compound	space group	case	theory	remark	highest-frequency Γ mode without LO–TO splitting [cm-1]
rhombohedral LuSF	R-3m	+2.25% shear strain between [0001] and [11-20]	GGA-PBEsol	without LO-TO splitting	463
monoclinic InCa5	C2/m	-	HSE	without LO-TO splitting	167
tetragonal Ba2Ca2AsBiS	I4mm	-	MACE-MPA-0+D3(BJ) (machine-learned potential)	without LO-TO splitting	370
monoclinic C8H18N2O4	C2/m	at 1.5 GPa	PET-OMat-S+D3(BJ) (machine-learned potential)	without LO-TO splitting	3088
trigonal Sn3Ag3Cu4	P3m1	-	MACE-MPA-0 (machine-learned potential)	without LO-TO splitting	201
orthorhombic PdSiTe	Pca21	-	PET-MAD-S 1.6 (machine-learned potential)	without LO-TO splitting	325
rhombohedral Sb6MoO12	R-3	-	PET-OMAD-S (machine-learned potential)	without LO-TO splitting	804
LaFeSi3	I4mm	-	MACE-MPA-0 (machine-learned potential)	without LO-TO splitting	376
hexagonal Bi2ZnHf6	P-62m	-	SevenNet-0 (machine-learned potential)	without LO-TO splitting	202
BePb3S3Se	Pmmm	-	PET-MAD-S 1.6 (machine-learned potential)	without LO-TO splitting	293
orthorhombic Zr2TiC2	Immm	-	GGA-PBEsol	without LO-TO splitting	613
trigonal HgCdSSe	P3m1	-2.4% biaxial strain in the (0001) plane, other dimensions held	GGA-PBEsol	without LO-TO splitting	272
tetragonal LaSr5	P4/mmm	-	GGA-PBEsol	without LO-TO splitting	109
triclinic GaAgCl3Br	P1	-	GGA-PBEsol	without LO-TO splitting	351
trigonal NiRh2Ru7	P3m1	-	GGA-PBEsol	without LO-TO splitting	275
tetragonal NiRuVHf	P4mm	-	SevenNet-l3i5 (machine-learned potential)	without LO-TO splitting	262
monoclinic Mg3Sr3SeTeS4	C2	-	PET-MAD-S 1.6 (machine-learned potential)	without LO-TO splitting	331
triclinic C18H14O2S2	P-1	at 2 GPa	r2SCAN+D3(BJ)	without LO-TO splitting	3223
tetragonal Al2W2Ti	P4/mbm	-	SevenNet-l3i5 (machine-learned potential)	doubtful: it relaxed to a cell whose proportions differ from the given one's by over 8%; without LO-TO splitting	482
tetragonal MnRuLaSi2	I-4m2	-	GGA-PBEsol	without LO-TO splitting	373
cubic WZnPb2O6	Fm-3m	-	PET-OMat-S (machine-learned potential)	without LO-TO splitting	809
tetragonal SnAu2Ni5	I4/mmm	-	SevenNet-0 (machine-learned potential)	without LO-TO splitting	225
rhombohedral SnGa3Co4	R-3m	-	MACE-MPA-0 (machine-learned potential)	without LO-TO splitting	220
C13H9NSe	P212121	at 2 GPa	HSE06+D3(BJ)	without LO-TO splitting	3266